Calculated properties

DFT (PBE) predicts that LiPtSi (P4/nmm, no. 129) has a formation energy of -0.6 eV atom⁻¹.
DFT (r2SCAN) gives K2NaPrAs2 (P-4m2, no. 115) (remark: 4f moments left out) a magnetic moment per atom of 0.0 μ_B/atom.
r2SCAN+rVV10 predicts that Cd4MnTe5 (I-4, no. 82) has a theoretical density of 5.60 g/cm^3, a ΔE vs. competing phases of 5 meV/atom and an E_coh per atom of 2.65 eV atom⁻¹.
DFT (r2SCAN) predicts that Ta2O3I4 (R3, no. 146) has a cell volume per atom of 33 Å^3/atom.